Calculated properties

transition-state theory on HSE06-D3(BJ)//r2SCAN+rVV10 with a CCSD(T) cluster correction predicts that the etch step (*CH2)(*O)2SiF + H(g) → (*CH2)(*O)SiHF + *O• (H• breaking the Si-O back bond, from the Si side; CH2 in place of one of the site's O neighbours) on low-cristobalite SiO2(101) carrying 4.9 single silanol (≡Si–OH) sites per nm² (1.63 nm² slab model) (remark: this method missed its lab check on barriers; a lower path may exist; semilocal DFT tends to lower or remove radicals' barriers; the saddle may be that of another motion) has a log base 10 of the number of barrier crossings per second per open site from the gas at 25 °C and 1 Torr of -34.8, a log base 10 of the number of barrier crossings per second per open site from the gas at 250 °C and 1 Torr of -17.7 and a log base 10 of the number of barrier crossings per second per open site from the gas at 600 °C and 1 Torr of -8.7.